Simulation summary

Al(V) alloy at 650 K | r2SCAN | volume added per dissolved atom -3.06 Å³
Al(Sc) alloy at 600 K | r2SCAN | volume added per dissolved atom 8.39 Å³